Computed values

We ran HSE on wurtzite AlP [P63mc] (-1.6% biaxial strain in the (0001) plane) (remark: doubtful: the k-points may have missed a band edge, or a crossing of bands) and found that its calculated band gap Eg is 2.7 eV. In the lab, unstrained AlP (phase not stated) shows a band gap of 2.45 eV (approximate).
When LiCu₂BiS₄ [No. 121] (+1.5% biaxial strain in the (001) plane, other dimensions held) is calculated with r²SCAN, the lowest ω_opt(Γ) (< 0 if imaginary) is 73.13 cm⁻¹.